At the PBE0-D3(BJ)/SMD//B3LYP-D4 with 12 explicit outer waters level, the aqueous half-reaction [Fe(H3SiO4)(H2O)5]²⁺ + e⁻ ⇌ [Fe(H3SiO4)(H2O)5]⁺ (ligand, in any protonation state: silicate) (remark: the method's mean absolute error on like measurements is 0.19 V) shows a standard reduction potential vs SHE of 0.59 V.

At the HSE06 level, fluorine substituting for oxygen next to a hydrogen interstitial in ferroelectric orthorhombic hafnium oxide (minimum-energy configuration at every charge state) (remark: not checked against measurements) shows a relaxation volume (charge 0) of 2.8 Å³, a slope of the formation energy with tensile biaxial strain in the (001) plane (charge 0) of -17 meV/% and a slope of the formation energy with tensile strain under uniaxial stress along [100] (charge 0) of 8 meV/%.